Computed values

When La2ZrIr4Ge3 (space group P-4m2) is calculated with r2SCAN, the absorption cross section per particle volume (C_abs/V) for a small sphere immersed in water, 400 to 700 nm is 11 μm²/μm³ and the absorption cross section per particle volume (C_abs/V) for a small sphere immersed in water, 700 to 1350 nm is 6.0 μm²/μm³.